First-principles data

Formula  Symmetry  System  Theory  DOS within ~0.2 eV of EF [states/eV per atom]
HfTiGeSi3  C2, no. 5  (100)-oriented surface, 6.4 Å film  LDA  0.574